With ωB97M-V//ωB97X-D3(BJ), we obtain for gaseous Co(EtCp)(OH) (name: (ethylcyclopentadienyl)(hydroxo)cobalt) a negative-ion energy change on relaxing from the neutral's geometry of -0.14 eV.

With ωB97M-V//ωB97X-D3(BJ), we obtain for gaseous CrO2H(NMe2) (name: (dimethylamido)hydridodioxochromium) a negative-ion energy change on relaxing from the neutral's geometry of -0.50 eV.